First-principles data

| crystal | space group | functional | heat of formation [eV/atom] | experimental value |
|---|---|---|---|---|
| Cu2RbCs3P2 | No. 6 | r2SCAN+rVV10 | -0.4 | - |
| BaTaF7 | P21/c | r2SCAN meta-GGA | -3.8 | - |
| K3NdSi2O7 | P63/mcm | r2SCAN meta-GGA | -2.9 | - |
| HfAsP | No. 129 | r2SCAN meta-GGA | -0.9 | - |
| ZrNi6Si4 | P-6m2 | r2SCAN meta-GGA | -0.7 | - |
| Cu(NO3)2·6H2O | No. 2 | r2SCAN+U+rVV10 | -0.9 | formation enthalpy = -2110 kJ/mol for Cu(NO3)2(H2O)6 (298.15 K) |
| FeMnHf | No. 74 | r2SCAN meta-GGA | -0.2 | - |
| Au2PtBa4 | No. 12 | r2SCAN meta-GGA | -0.7 | - |